Within HSE06, Ta at the La position in bixbyite La₂O₃ (on the 24d site with 6 O neighbours at a mean 2.45 Å, with the pure elements as reservoirs) (remark: a lower state may be missing; a hybrid suits this metal reservoir poorly; not checked against measurements) is found to have a ΔHf (EF = E_VBM + Eg/2) of 0.40 eV, a ground-state defect charge for EF − EV = Eg/2 of 2 e and a formation energy in the +2 charge state with the Fermi level at the valence band maximum of -4.54 eV.

Within r2SCAN ΔSCF on r2SCAN+rVV10 geometries, a Mo atom (in MoO2; bonded to 2 O, and to 3 O of the surface) of the adsorbed product of the step O-H* + O-MoO2Cl* → (O)2MoO2* + HCl (earlier: MoO2Cl2 binds at O-H and loses Cl as HCl) on hydroxylated m-HfO₂(001) slab with 7.6 bridge-bonded OH per nm² of surface (coverage 0.95 per nm²) (remark: its lab check passed, but had no case like this; its calibration, in a metal, may not carry over; the product may have lower forms; less sure, as electrons probably drifted into a level that the hole pulls down; functionals disagree widely; less sure for a transition metal in a compound) is found to have a Mo 3d5/2 core ionization energy (relative to the vacuum level of the surface with no adsorbate, calibrated using one experimental peak) of 237.46 eV.

Within RPBE on r2SCAN geometries, Zn_i in amorphous WSi₂ (relaxed from the largest voids, mean over sites) (remark: not checked against measurements; a learned potential made the glass; the glass settled further at some sites) is found to have a solution energy referenced to bulk Zn of 0.28 eV.

Within TASK, an O vacancy with 2 N in place of 2 O beside it near the interface of amorphous SiO2 on β-Ga2O3(-201) (1.0 Å into the β-Ga2O3 from interface 1) (remark: one site in one model; involves a charge at which two N have bonded as N2 or its anion; the defect moves or rebonds away from this site; includes a wider rearrangement of the stack; the same calculation in HSE06 missed its lab check) is found to have an ε(+4/+1) above the β-Ga₂O₃ valence band maximum of 1.40 eV.

Vanadium at the Al position in YAl₃N₄ (Cm) (an ordered alloy, on the 2a site with 4 N neighbours at a mean 1.95 Å) was studied in r2SCAN with HSE06 band edges (remark: a charge may not be stable; this method missed its lab check), where its lowest stable defect charge state equals -1 e.

Within ωB97X-D3(BJ), the gas-phase ligand exchange NbCp(CO)4 + AlH3 → NbH(CO)4 + AlH2Cp is found to have an entropy change of the reaction at 298 K and 1 bar of 48.9 J/(mol K) and a change in zero-point energy on reaction of 0.4 kJ mol⁻¹.

Ti on Zr's site next to Y on Zr's site in monoclinic ZrO2 (P21/c) (charge 0, spin 1/2, about C1 symmetry, nucleus: Zr with 7 O at 2.01 to 2.35 Å, 2.19 Å from the atom with the most spin) was studied in PBEsol on HSE06 geometries (remark: a lower, rearranged state exists), where its ⁹¹Zr quadrupole coupling constant CQ equals -37.1 MHz and its N↑ − N↓ in the atom's Voronoi cell equals -0.011 electrons.

germanium-silicon bond oxidation by an aqueous etchant of H₂O₂ plus HF in the GeH(OH)₂-SiH₃ cluster used to model SiGe (3 further explicit waters, etchant at 1 mol/L, its parts already together, multistep oxidation) was studied in r2SCAN-D4/SMD//B3LYP-D4 (remark: this method missed its lab check), where its Gibbs free energy of the reactant complex relative to the separated reactants at 25 °C equals 5.0 kJ mol⁻¹, its Gibbs energy of the first transition state relative to the separated reactants (Si-F forms, Ge-Si breaks and 4 H transfers, 25 °C) equals 45.0 kJ/mol, its Gibbs energy of the first intermediate relative to the separated reactants (with the bond broken and nothing in its place, 25 °C) equals 12.5 kJ/mol, its Gibbs free energy of the second intermediate (bond cleaved, nothing in its place) relative to the separated reactants at 25 °C equals 6.8 kJ mol⁻¹, its ΔG(separated reactants → TS3) at 25 °C with 2 H transfers in TS3 equals 10.1 kJ mol⁻¹ and its Gibbs energy of the third intermediate relative to the separated reactants, with the bond broken and nothing in its place, 25 °C equals 8.0 kJ mol⁻¹.

Within RPBE on rescaled rev-vdW-DF2 geometries, interstitial P beneath the mixed Si/Ti-terminated (131) surface of C54 TiSi₂ (axes a < b < c, 1.4 P atoms/nm², most stable site up to 2.15 Å deep) (remark: the same calculation in rev-vdW-DF2 missed its lab check on pure metals; a host atom moved far off its site; metastable, as a structure with a displaced host atom lies over 1 eV lower) is found to have an E_abs = E(host + P) − E(host) − [E(PH₃, gas) − 3/2 E(H₂, gas)] of 2.39 eV and an energy relative to the P adatom of 3.75 eV.

Within optB86b-vdW on r2SCAN geometries, a Fe interstitial in Ti₂CN (I4₁/amd) (an ordered alloy) is found to have a Fe site moment, m(Fe) of 0 μ_B.

Within r2SCAN on HSE06 geometries, Al on Hf's site next to Ta on Hf's site in HfZrO4 (Pc) (polar orthorhombic phase, Hf and Zr in alternate (001) planes, charge -1, spin 1/2, about C1 symmetry, nucleus: O with 1 Al at 2.05 Å, 2 Zr at 2.15 to 2.31 Å and 1 Ta at 2.26 Å, 2.26 Å from the atom with the most spin) is found to have a ¹⁷O quadrupolar coupling constant CQ of -1.20 MHz and a N↑ − N↓ in the atom's Voronoi cell of 0.037 electrons.

Within LAK on r2SCAN geometries, a Zn atom (bonded to 3 O; to 4 O without the defect; 2.49 Å from the defect) at interstitial H (charge -1; as a hydroxyl; nearest metals Zn at 2.3 Å, Zn at 2.5 Å, Zn at 2.6 Å, Zn at 2.6 Å and Ga at 2.8 Å) in amorphous Ga-Zn oxide (Ga:Zn = 1:1) (remark: such values missed their lab check; a learned potential made the glass; metals trap two of the electrons) is found to have an electric quadrupole interaction constant C_Q(⁶⁷Zn) of -24.8 MHz.